A (010)-oriented surface of monoclinic Mg2CdSe3 (space group Cc) (12.7 Å film) was studied in HSE06 hybrid DFT, where its nearest-neighbor distance averaged over all atoms equals 2.553 angstrom, its height difference between the highest and lowest nuclei in the film equals 10.89 angstrom and its smallest interatomic separation equals 2.499 angstrom.

Within PBEsol+DMFT, a (11-20)-oriented surface of rhombohedral SrMg2Rh (space group R3m) (6.9 Å film) is found to have a calculated band gap Eg of 0.0 eV.

Within r2SCAN meta-GGA, a (110)-oriented surface of tetragonal Ta4NbMo5 (space group P4/mmm) (4.5 Å film) is found to have a surface energy of 2.9 J/m2.

monoclinic Mg7HgS2Te6 (space group Pm) was studied in HLE16, where its average electron effective mass equals 0.29 m_0.

Within MS-B86bl, a (100)-oriented surface of orthorhombic Ti2NbVO8 (space group Imm2) (9.8 Å film) is found to have an electron work function of 4.6 eV.

A (111)-oriented surface of antifluorite potassium hexabromoiridate (5.9 Å film) was studied in BEEF-vdW, where its electron work function equals 6.2 eV.

Within CAM-B3LYP, monoclinic KHClI (space group Pm) is found to have a calculated maximum gap around the Fermi energy of 7.459 eV and a calculated E_LUMO − E_HOMO of 7.459 eV.

A Te_As center (site 2 of 2) in triclinic Ga2AsSb (space group P1) (1 in 8) was studied in BEEF-vdW (remark: doubtful), where its substitution energy equals 0.4 eV.

Within HSE06 hybrid DFT, orthorhombic CuPt2NiAl4 (space group Pmmm) is found to have a mean atomic volume of 13 Å3/atom.

The (11-20) surface of Y2CF2 (space group P-3m1) (9.1 Å film) was studied in WC, where its ionization energy equals 2.5 eV.

M-type hexaferrite strontium ferrite was studied in PBEsol+DMFT, where its long-time d-shell moment in the paramagnet (maximum over sites) equals 4.706 Bohr magnetons and its largest instantaneous d-electron local moment equals 4.732 Bohr magnetons.

Within r2SCAN meta-GGA, a (010) film of Nb3Mo2Ru (about 14 Å thick ({110} on the underlying cubic axes), with Pt for the outermost Ru) (remark: doubtful) is found to have an electronic DOS in a window of about ±0.2 eV centered on the Fermi energy of 0.681 states/eV per atom.

Within GAM, a neutral V_Cu center (next to 2 Cu and 8 Zn) in triclinic MgCu3Zn9 (space group P-1) (26-atom cell) is found to have an electronic DOS in a window of about ±0.4 eV centered on the Fermi energy of 0.247 states/eV per atom.

An Au_Mg center (4-fold site) in hexagonal Mg5ZnGa2 (space group P63/mmc) (1 in 30) was studied in r2SCAN meta-GGA, where its electronic DOS in a window of about ±0.4 eV centered on the Fermi energy equals 0.260 states/eV per atom.

Within MS0, a Bi_Te center (site 2 of 2) in triclinic Ge6SSe3Te2 (space group P1) (1 in 8) is found to have a calculated E_LUMO − E_HOMO of 0.000 eV.

Within EAM (force field), cubic TiNiCuAl (space group F-43m) is found to have a lowest ω_opt(Γ) (< 0 if imaginary) of 161.7 cm⁻¹.

Within r²SCAN+SOC, a neutral Sc_Au center in trigonal Sc3Au2CuZn3 (space group P31m) (27-atom cell) is found to have an electronic DOS in a window of about ±0.4 eV centered on the Fermi energy of 0.641 states/eV per atom.

A (100)-oriented surface of tetragonal V4N3 (space group I4/mmm) (6.1 Å film) was studied in PET-OMAD-S (machine-learned potential), where its surface energy equals 1.4 J/m2.

A neutral V_N center (3-fold site) in orthorhombic SrMg2WN4 (space group Pmn21) (32-atom cell) was studied in r²SCAN+D3(BJ) (remark: doubtful: a label or description may not fit the structure that was computed), where its calculated maximum gap around the Fermi energy equals 1.617 eV and its calculated E_LUMO − E_HOMO equals 0.616 eV.

Within r2SCAN meta-GGA, Cl substituting for F in MgTl2MnF6 (space group Fm-3m) (1 in 18) is found to have a calculated maximum gap around the Fermi energy of 2.874 eV and a calculated E_LUMO − E_HOMO of 2.874 eV.

Within r2SCAN meta-GGA, a neutral V_Sc center (site 1 of 2) in cubic YSc7N8 (space group Fm-3m) (32-atom cell) (remark: doubtful: the moment doesn't fit the electron count, so bands are partly filled on this k-mesh) is found to have a total magnetization of the cell of 1.891 Bohr magnetons and a largest single-site spin moment (m_max) of 0.298 Bohr magnetons.

Within DFT-LDA, tetragonal Cs2SrMgBi2 (space group P-4m2) is found to have a calculated maximum gap around the Fermi energy of 0.428 eV and a calculated E_LUMO − E_HOMO of 0.428 eV.

Within optB88-vdW, a (100) film of NbPt (about 9 Å thick, with Ta for the outermost Nb) is found to have an electronic DOS in a window of about ±0.2 eV centered on the Fermi energy of 1.041 states/eV per atom.

Within HSE06 hybrid DFT, rhombohedral KYIn2Cl6 (space group R3) is found to have a calculated maximum gap around the Fermi energy of 4.679 eV and a calculated E_LUMO − E_HOMO of 4.679 eV.

Within r2SCAN meta-GGA, a (0001)-oriented surface of trigonal Ir2Rh (space group P-3m1) (6.6 Å film) is found to have an electronic DOS in a window of about ±0.2 eV centered on the Fermi energy of 1.337 states/eV per atom.

Within DFT-LDA, a (110) film of PdNi2Zn3 (about 8 Å thick) is found to have an electron work function of 4.6 eV.

Within rVV10, W substituting for Mo (site 1 of 2) in TaMo3Se6Te2 (space group P-6m2) (1 in 12) (remark: doubtful: the cells may differ in a second way, such as a distortion that only some of them made, so their differences needn't come from the stated change) is found to have an electronic DOS in a window of about ±0.4 eV centered on the Fermi energy of 0.240 states/eV per atom.

Within DFT (PBEsol), tetragonal Ga4Si2TeSe (space group I-4) is found to have a bulk modulus K of 60 GPa.

A (001)-oriented surface of orthorhombic BaMgO2 (space group Pnma) (18.0 Å film) was studied in HISS+SOC, where its CBM depth below vacuum equals 1.3 eV.

A neutral Te_i center in monoclinic Cd4ZnSe4Te (space group Cm) (30-atom cell) was studied in r2SCAN meta-GGA, where its calculated maximum gap around the Fermi energy equals 0.868 eV and its calculated E_LUMO − E_HOMO equals 0.868 eV.

Within SOGGA, YNiGa2 (space group Cmcm) (remark: doubtful: it includes the strain energy of another functional's geometry) is found to have a formation energy from the elements of -0.7 eV/atom.

tetragonal Li2YLuS4 (space group I-4m2) was studied in r2SCAN meta-GGA, where its longitudinal wave speed cL in a polycrystal equals 5.240 km/s, its speed of sound (shear waves, polycrystal) equals 3.151 km/s and its Debye temperature from elastic constants equals 382.0 K.